Simulation summary

bare bixbyite In2O3(111), recoil ejection of In from the surface, kick 25° from the outward normal at a random open azimuth to the In atom, which has 5 In-O bonds to the surface and lies 0.87 Å below the highest atom, 1.78 nm² cell at 0 K, one trajectory after a recoil of 17.47 eV | r2SCAN molecular dynamics | atomic-sphere magnetic moment of the In at t = 11.42 fs 0.00 Bohr magnetons | atomic-sphere magnetic moment of the In at t = 22.16 fs 0.00 Bohr magnetons | atomic-sphere magnetic moment of the In at t = 33.76 fs 0.24 Bohr magnetons | atomic-sphere magnetic moment of the In at t = 46.1 fs 0.28 Bohr magnetons | atomic-sphere magnetic moment of the In at t = 59.28 fs 0.23 Bohr magnetons | atomic-sphere magnetic moment of the In at t = 73.63 fs 0.01 Bohr magnetons